Computed values

When Pt_i in amorphous TaC (relaxed from the largest voids, mean over sites) is calculated with r²SCAN (remark: a learned potential made the glass), the Bader charge of Pt (at the easiest hop's saddle) is -0.55 e, the Bader volume of Pt (at the easiest hop's saddle) is 19.2 Å³, the magnetic moment of Pt (at the easiest hop's saddle) is 0 μB and the distance from Pt to its nearest atom (at the easiest hop's saddle) is 2.14 Å. When vacancy-mediated migration of Pt in NbB₂ in P6/mmm, #191 (on Nb's site, paired with a vacancy of Nb) is calculated with r²SCAN, the Bader charge of Pt (in the lowest state) is -0.44 e, the magnetic moment of Pt (in the lowest state) is 0 μB, the relaxation volume (in the lowest state) is -0.5 Å³ and the shortest Pt-B distance (in the lowest state) is 2.10 Å.